{"formula": "ordered GaSe₀.₅S₀.₅", "sg": "Imm2", "case": "2D form, layer count 1", "xc": "vdW-DF2", "E_vac − E_VBM [eV]": 6.18}
{"formula": "Nb₂Cu (001)", "sg": "P4/nmm", "case": "film thickness 9.0 Å", "xc": "hybrid DFT (HSE06)", "electron work function [eV]": 3.45}
{"formula": "Mn₂AlSi (100)", "sg": "I4/mmm", "case": "film thickness 5.6 Å", "xc": "HISS", "electronic density of states near the Fermi level (within about 0.2 eV) [states/eV per atom]": 0.211, "DOS spin polarization near EF [%]": -3.38, "maximum local spin moment [μ_B]": 4.053}
{"formula": "YB₆ (yttrium hexaboride)", "sg": "Pm-3m", "case": "C on the B site (C_B), substitution level 1/24", "xc": "DFT (r2SCAN)", "unit-cell parameter a [Å]": 4.079, "mean dopant-site bond length (CN = 5) [Å]": 1.652, "volume change per atom [%]": -0.755}
{"formula": "K₃NbSe₂Te₂ (110)", "sg": "Fmm2", "case": "film thickness 16.2 Å", "xc": "optPBE-vdW", "electron affinity (EA) [eV]": 3.88}
{"formula": "Ni3In2", "sg": "P63/mmc", "xc": "MACE-MPA-0 (machine-learned potential)", "remark": "without LO-TO splitting", "top zone-centre optical mode [1/cm]": 224}
{"formula": "ordered Mg₀.₄Cd₀.₆S₀.₆Se₀.₄ (100)", "sg": "Imm2", "case": "film thickness 6.2 Å", "xc": "SG4", "E_vac − E_VBM [eV]": 5.46}
{"formula": "H-phase Ti₂AlC", "case": "Ru on the Al site (Ru_Al), substitution level 1/8", "xc": "hybrid DFT (HSE06)", "ΔE_sub [eV]": 1.62}
{"formula": "Zr₂MnRh (110)", "sg": "P4/mmm", "case": "film thickness 4.5 Å", "xc": "DFT-PBEsol", "remark": "doubtful: a missing or small moment may come from starting with too little spin, or none", "nearest-neighbor distance averaged over all atoms [Å]": 2.441, "distance between the top and bottom atomic planes of the slab [Å]": 2.542, "smallest interatomic separation [Å]": 2.371}
{"formula": "Sn₃Se₂S₄", "sg": "Cm", "xc": "HSE06+D3(BJ)", "remark": "doubtful: it includes the strain energy of another functional's geometry", "ΔE_mix vs. R-3m SnS₂ and R-3m SnSe₂ [meV per atom]": 8.572}
{"formula": "Sr₂Ni₃ (10-10)", "sg": "P-3m1", "case": "film thickness 14.0 Å", "xc": "AM05", "electronic density of states near the Fermi level (within about 0.2 eV) [states/eV per atom]": 1.088}
{"formula": "CoCuSnBi (11-20)", "sg": "P3m1", "case": "film thickness 6.1 Å", "xc": "hybrid DFT (HSE06)", "remark": "doubtful: it includes the strain energy of another functional's geometry", "surface energy σ [J m⁻²]": 1.04}